AlClF adsorbed on Al-terminated NiAl(100) by RPBE//rev-vdW-DF2 (remark: the same calculation in rev-vdW-DF2 missed its lab check) -> ΔEf [Al(s), HCl(g), HF(g), H2(g) reference] -3.49 eV